tetragonal Mn₂YGe₂ (I4/mmm), (100) surface plane, 7.8 Å film by PBEsol+DMFT => largest paramagnetic-state d-shell local moment at long times 3.049 μB, largest unscreened (instantaneous) d-shell local moment 3.299 μB
Zr5C4N (C2/m), neutral Zr vacancy (site 3 of 3), 30-atom cell by DFT (r2SCAN) => mean outward relaxation of the nearest neighbours around the defect 0.143 angstrom, largest displacement of a host atom 0.153 angstrom
La2YLuO6 (P21/c), Ba substituting for La, 1 in 8 by hybrid DFT (HSE06) => substitution energy E_sub 4.60 eV
monoclinic Ga₄In₂Te₅Se (Cm) by HSE06+D3(BJ) (remark: doubtful: it includes the strain energy of another functional's geometry) => formation energy per atom -0.41 eV atom⁻¹
tetragonal MoSi (P4/nmm), Hᵢ⁰ center, 32-atom cell by HISS => DOS within ~0.4 eV of EF 0.264 states/eV per atom
monoclinic WNb₃S₈ (Cm) by rVV10 => cell length a 5.771 angstrom, cell length b 3.332 angstrom, unit-cell edge length c 24.50 angstrom
cubic AlFeCrHf (F4̄3m), Os(Fe) center, 1 in 8 by r2SCAN+rVV10 (remark: doubtful) => substitution energy E_sub -1.08 eV
PbVO3Cl (Pnma), (001) surface, 7.1 Å film by DFT (r2SCAN) => surface energy γ 0.25 J m⁻²
Fe6CoGe (C2/m) by hybrid DFT (HSE06) => calculated band gap Eg 0.00 eV
cubic AlCu₂Pd (F4̄3m), (110) surface plane, 8.3 Å film by vdW-DF-cx (remark: doubtful: it includes the strain energy of another functional's geometry) => surface energy γ 1.88 J m⁻²
orthorhombic ordered Hg₀.₂Zn₀.₈S₀.₆Se₀.₄ (Imm2), (010) surface plane, 7.9 Å film by DFT (r2SCAN) => surface energy γ 0.41 J m⁻²
K2PbHfSe4 (P2/m), neutral Hf vacancy, 32-atom cell by DFT (r2SCAN) => mean outward relaxation of the nearest neighbours around the defect 0.351 angstrom, largest displacement of a host atom 0.394 angstrom
YScNb2O8 (P2) by DFT (r2SCAN) (remark: doubtful) => conduction-band effective mass 2.25 m₀
Ca2CoSn8 (P4/mmm), neutral Sn-on-Ca antisite, 33-atom cell, from the pure elements by PET-OMAD-S (machine-learned potential) => defect formation energy 2.13 eV
tetragonal PtCaSiGe₂ (I4mm), (100) surface plane, 17.4 Å film by WC => WF 4.12 eV
orthorhombic PdRh₅Mn₆ (Cmmm), (010) surface plane, 6.4 Å film by hybrid DFT (HSE06) => DOS within ~0.2 eV of EF 0.386 states/eV per atom, spin polarization near the Fermi level -29.95 %, maximum site-projected spin moment 4.413 μB
tetragonal CrZrB (P4/nmm), Bᵢ⁰ center, 24-atom cell by optB88-vdW => DOS within ~0.4 eV of EF 0.529 states/eV per atom
monoclinic Mo₃VGe₅Si₃ (Pm), neutral antisite vanadium on the molybdenum sublattice (site 1 of 3), 24-atom cell, from the pure elements by DFT (r2SCAN) => defect formation energy 0.30 eV
trigonal CoAs₂O₆ (P3̄1m), (101̄1) surface plane, 9.1 Å film by DFT-PBEsol (remark: not the ground state) => calculated band gap Eg 0.32 eV
tetragonal ordered In₀.₂Al₀.₈P (I4̄), O(P) center (next to 4 Al), 1 in 15 by DFT (r2SCAN) => total spin moment ms of the cell 0.926 μB, maximum site-projected spin moment 0.030 μB
tetragonal Sc₈Y (I4/mmm), (110) surface plane, 6.9 Å film by DFT-PBEsol => surface energy γ 1.29 J m⁻²
tetragonal TlCs₂Cl₅ (I4mm), V(Tl)⁰ center, 32-atom cell by DSH => calculated occupied-unoccupied gap 3.149 eV, total spin moment ms of the cell 1 μB, maximum site-projected spin moment 0.305 μB
tetragonal Y₄AsSe₃ (I4/mmm), N(Se) center (site 1 of 2), 1 in 12 by DFT-PBEsol => DOS within ~0.4 eV of EF 0.381 states/eV per atom
C15 Cr₂Zr (Fd3̄m) by DFT (r2SCAN) => cell length a 7.093 angstrom; vs lab value: a = 7.193 Å (MgCu2 type)